We ran r2SCAN+rVV10 on PdNTe [P2$_1$/c] and found that its width of hyperbolic range is 0.35 eV and its mean interband ε2 from 800 to 2500 nm is 17. When Hf$_6$Rh$_5$Zn [Immm] is calculated with r2SCAN meta-GGA, the width of hyperbolic range is 0.00 eV and the mean interband ε2 from 800 to 2500 nm is 44. When Mg7In2Al2 [C2/m] is calculated with r2SCAN meta-GGA, the width of hyperbolic range is 0.00 eV and the mean interband ε2 from 800 to 2500 nm is 88. We ran r2SCAN meta-GGA on Sr2Pd4Ge3Bi [P-4m2] and found that its width of hyperbolic range is 0.00 eV and its mean interband ε2 from 800 to 2500 nm is 36. We ran r2SCAN meta-GGA on Ni$_3$AsS [Pmc2$_1$] and found that its width of hyperbolic range is 0.00 eV and its mean interband ε2 from 800 to 2500 nm is 38. When BaPd$_2$Ge$_2$ [I4/mmm] is calculated with r2SCAN meta-GGA, the width of hyperbolic range is 0.00 eV and the mean interband ε2 from 800 to 2500 nm is 14. We ran r2SCAN meta-GGA on Mg$_5$Cu$_6$Al [Immm] and found that its width of hyperbolic range is 0.00 eV and its mean interband ε2 from 800 to 2500 nm is 25. We ran r2SCAN meta-GGA on LuPbH [P-6m2] and found that its width of hyperbolic range is 0.63 eV and its mean interband ε2 from 800 to 2500 nm is 2.0. When plutonium monosulphide [R$\bar{3}$m] is calculated with r2SCAN meta-GGA, the width of hyperbolic range is 0.00 eV and the mean interband ε2 from 800 to 2500 nm is 28. We ran r2SCAN meta-GGA on Sc$_6$Ni$_2$Pd [Immm] and found that its width of hyperbolic range is 0.00 eV and its mean interband ε2 from 800 to 2500 nm is 37. We ran r2SCAN meta-GGA on LaCu$_2$As$_2$O$_4$Te$_2$ [C2/m] and found that its width of hyperbolic range is 0.74 eV and its mean interband ε2 from 800 to 2500 nm is 3.5. We ran r2SCAN meta-GGA on Ti$_4$Ta$_2$WMo$_2$ [P$\bar{1}$] and found that its width of hyperbolic range is 0.00 eV and its mean interband ε2 from 800 to 2500 nm is 58. When LaIrPdGa$_2$ [P4/nmm] is calculated with r2SCAN meta-GGA, the width of hyperbolic range is 0.00 eV and the mean interband ε2 from 800 to 2500 nm is 35. We ran r2SCAN meta-GGA on Nb$_5$VRu$_2$ [I4/mmm] and found that its width of hyperbolic range is 0.00 eV and its mean interband ε2 from 800 to 2500 nm is 55. We ran r2SCAN+rVV10 on TiTaSe4 [P2/m] and found that its width of hyperbolic range is 0.27 eV and its mean interband ε2 from 800 to 2500 nm is 13. We ran r2SCAN+rVV10 on La6As2P3Se [C2/m] and found that its width of hyperbolic range is 0.00 eV and its mean interband ε2 from 800 to 2500 nm is 1.1.